First-principles data

According to PBE+U, NiAuF6 [R-3] has an E_form of -1.64 eV per atom.

At the r2SCAN level, HfPt2Sb2Zn [I-42d, No. 122] shows an E_form of -0.74 eV per atom.

According to HSE06, Be3Cl2O8S2 [C2221, No. 20] has an E_form of -1.84 eV per atom.

According to r2SCAN, HLu2NbO6 [Pc, No. 7] has an E_form of -3.15 eV per atom.

At the r2SCAN+rVV10 level, AgCs3Te [P63/mmc, No. 194] shows an E_form of -0.44 eV per atom.

According to PBE, EuPdGa [Pnma] has an E_form of -0.77 eV per atom.

At the r2SCAN+U level, Mn2Al2O7 [C2/m] shows an E_form of -2.45 eV per atom.

At the r2SCAN+U+rVV10 level, Cs2F6Mn [Fm-3m, No. 225] shows an E_form of -2.96 eV per atom.

At the r2SCAN+U level, Cs2MnO3 [Cmcm] shows an E_form of -1.73 eV per atom.

According to r2SCAN, CsNa2Sb [Fm-3m, No. 225] has an E_form of -0.52 eV per atom.

According to r2SCAN, NbOs2Re [Cmcm, No. 63] has an E_form of -0.03 eV per atom.

According to r2SCAN+U, Fe9Li7O16 [P222, No. 16] has an E_form of -1.87 eV per atom.

According to r2SCAN, LiO3P [I-42d, No. 122] has an E_form of -2.42 eV per atom. Experimentally, LiO3P (monoclinic, P2/c) has a formation enthalpy of -1254.8 kJ/mol (298 K).

According to r2SCAN, IrMoTi8 [P4/n, No. 85] has an E_form of -0.27 eV per atom.

At the PBE level, La2Ni5C3 [P4/mbm] shows an E_form of -0.30 eV per atom.

According to r2SCAN, K3Na2Mn2I9 [R3] has an E_form of -1.24 eV per atom.

At the r2SCAN+U level, Fe4O5 [C2/m, No. 12] shows an E_form of -1.55 eV per atom.

At the PBE level, Cs2MnI6 [Fm-3m] shows an E_form of -0.88 eV per atom.

According to HSE06, NiO3Tc [R3c, No. 161] has an E_form of -1.52 eV per atom.

According to r2SCAN, F6MnRu [R-3, No. 148] has an E_form of -2.37 eV per atom.

According to r2SCAN, HgO2Si [P6/mmm, No. 191] has an E_form of -2.21 eV per atom.

According to r2SCAN, Ca2ScTaO6 [P21/c] has an E_form of -3.50 eV per atom.

At the r2SCAN level, CuGeRh [Pnma, No. 62] shows an E_form of -0.26 eV per atom.

According to r2SCAN+rVV10, Cs4HgBi2 [P-3m1] has an E_form of -0.53 eV per atom.